First-principles data

Compound	Symmetry	Case	measured	Theory	Remark	Formation energy [eV/atom]
InPCl₆	No. 149	-	-	RPA@r2SCAN	-	-0.85
rubidium cesium mercury arsenide (RbCsHg₂As₂)	No. 164	-	-	r2SCAN+D3(BJ)	doubtful: it includes the strain energy of another functional's geometry	-0.45
ZrSeTe	C2/m	-	-	rVV10	-	-1.08
InAl3AsSb3	Cm	-	-	WC	doubtful: it includes the strain energy of another functional's geometry	-0.17
zinc(II) oxide	No. 87	-	ZnO (wurtzite, P63mc): formation enthalpy = -83.2 kcal/mol	N12	doubtful: it includes the strain energy of another functional's geometry	-1.38
La-Y-Cd compound LaY₂Cd	No. 123	-	-	DFT (LDA)	-	-0.18
TiAu2Zn	Fm-3m	-	-	DFT-HSE06	doubtful: it includes the strain energy of another functional's geometry	-0.36
K2Mg2SbP	P21/m	2 + 2 superlattice	-	PET-OMAD-S (machine-learned potential)	-	-0.61